Calculated properties

DFT-HSE06 run on K2WO3(TeO3) [P213] finished: volume = 16.1 Å³ per atom